TASK gives an O vacancy with added 2 H near the interface of amorphous Al2O3 on amorphous InGaZnO4 (1.4 Å into the amorphous Al2O3 from interface 2) (remark: one site in one model; shallow levels aren't counted; the passivant doesn't stay bonded at the defect; includes a wider rearrangement of the stack) a stable charge state at the VBM of amorphous InGaZnO4 of 4 e and an equilibrium defect charge in the n-type limit, EF = EC of amorphous InGaZnO4 of 2 e.

HSE06 hybrid DFT gives V_O + N near the interface of a-SiO2 on a-InGaZnO4 (model 2) (depth in a-SiO2 = 1.8 Å, relative to interface 2) (remark: one site in one model; shallow levels aren't counted) a stable charge state at the VBM of amorphous InGaZnO4 of 3 e and an equilibrium defect charge in the n-type limit, EF = EC of amorphous InGaZnO4 of -1 e.